monoclinic ZrO<sub>2</sub>(-111) hydroxylated to 4.5 bridged OH groups/nm², surface Zr atom (bonded to 6 O, and to N of the adsorbate; 1.1 Å below the adsorbate-free surface's top heavy atom) beside the adsorbed product of the step O-H* + Ta(NtBu)(NEt2)3 → O-Ta(NtBu)(NEt2)2* + HNEt2, adsorbed at a surface density of 0.75 × 10¹⁴ per cm²
functional: r²SCAN ΔSCF on r²SCAN+rVV10 geometries
remark: its lab check passed, but had no case like this; the product may have lower forms; less sure for a transition metal in a compound
ΔBE(Zr 3d5/2) vs. the substrate peak: 0.00 eV
initial-state component of the Zr 3d5/2 binding energy shift with respect to the substrate line: 0.10 eV
final-state relaxation term in BE(Zr 3d5/2) − BE(substrate Zr 3d5/2): -0.10 eV